First-principles data

Q: What does r²SCAN+SOC give for the (110) face of AuMoZr2 [P4/mmm] (7.2 Å film)?
A: The D(E) averaged from about 0.2 eV below to about 0.2 eV above EF is 0.968 states/eV per atom.

Q: What does PBEsol give for Y substituting for Sc in Sc3Pt3CuGe2 [P31m] (1 in 9)?
A: The energy of substitution is 0.04 eV.

Q: What does HSE06 give for Zn at the Cd position (ZnCd) in InCdAsS [R3m] (1 in 7)?
A: The calculated width of the largest electronic gap close to EF is 0.875 eV and the calculated gap between the highest occupied and lowest unoccupied levels is 0.875 eV.

Q: What does mTASK give for Zn2SbPI2 [Pm]?
A: The strong-absorption onset (α = 10 μm⁻¹) is 3.137 eV, the reflectivity R(λ = 589 nm) is 19.09 %, the n(589 nm) is 2.551, the k (589 nm) is 0.025, the n(193 nm) is 2.053 and the k (193 nm) is 1.612.